Computed values

With PBE+rVV10L, we obtain for SnPb<sub>3</sub>Se<sub>4</sub> (space group Pm-3m) a softest optical mode frequency at q = 0 (negative if unstable) of -38.76 1/cm.

Calculations on ordered Si<sub>0.5</sub>Ge<sub>0.5</sub> (space group Pmma) (+2.4% equibiaxial strain in (100)) with GGA-PBE yield a softest optical mode frequency at q = 0 (negative if unstable) of 103.3 1/cm.

With SevenNet-0 (machine-learned potential), we obtain for PbCaV<sub>2</sub>O<sub>6</sub> (space group P4/mmm) a softest optical mode frequency at q = 0 (negative if unstable) of -79.50 1/cm.

With PET-MAD-S 1.6 (machine-learned potential), we obtain for Na<sub>2</sub>NCl (space group P-6m2) a softest optical mode frequency at q = 0 (negative if unstable) of 54.31 1/cm.